DFT results

r2SCAN+rVV10 run on wurtzite-structure ZnS with 8.33% of its cation sites occupied by Cd, fully relaxed, single Zn44Cd4S48 SQS (remark: not checked against measurements) finished: static dielectric tensor component ε11 = ε22 at constant strain (3 ∥ c) = 8.24, ε33^S (static) = 8.73, εxx^∞ (x ⊥ c) = 5.41, optical dielectric constant along the c-axis = 5.52